Li2Rh3Sn in P-3m1, (11-20) surface | r2SCAN+rVV10 | work function: 4.2 eV
Sr₃(AsO₄)₂ (tristrontium diarsenate) in R3̄m, No. 166 | hybrid DFT (HSE06) | calculated least direct gap: 6.21 eV
Tl₃Y₅O₁₂ in Pba2, No. 32 | hybrid DFT (HSE06) | volume: 15 Å³/atom
ZrGa3 in I4/mmm | DFT (r2SCAN) | magnetic moment: 0.0 μB/atom
Ba₃Sc₂O₅Cl₂ in I4/mmm, No. 139, Cu at an interstitial site (Cuᵢ) | r2SCAN, against HSE06's band edges | defect's donor level, below the conduction-band bottom: 1.19 eV | defect's acceptor level, above the valence-band top: 4.01 eV | defect's deepest level, from the nearer band edge: 1.69 eV
Ni₆Cu₃Ga₂Si(123) surface in Immm, No. 71 | DFT (r2SCAN) | adsorption energy of C by r2SCAN: 2.42 eV | adsorption energy of CH3 by r2SCAN: 0.34 eV | adsorption energy of C less that of CH3 by r2SCAN: 2.07 eV
Heusler ScAg₂In | DFT (r2SCAN) | formation energy: -0.3 eV/atom
Ti₄BeGe₅Sb₂ in Amm2, No. 38 | DFT (r2SCAN) | magnetic moment: 0.0 μB/atom
Ba₂Sc₂(B₂O₅)(BO₃)₂ in P1̄, No. 2, start: r²SCAN | GW (G₀W₀@r2SCAN) | calculated band gap: 7.6 eV
Rh₃Se₈ in R3̄, No. 148 | DFT (r2SCAN) | density: 7.16 g/cm³ | energy above competing phases: -34 meV/atom | cohesive energy: 3.78 eV/atom | states at Fermi level: 0.27 per eV per atom
ZnSnP₂ (zinc tin diphosphide) in P4̄m2, No. 115 | r2SCAN+rVV10, with faces that a learned potential relaxed and DFT didn't | formation energy of a 5 nm particle, from slabs that a learned potential relaxed and DFT didn't: -0.088 eV per atom
K₂Cr₂AsS₃ in R3̄m, No. 166 | DFT (r2SCAN) | bulk modulus: 55 GPa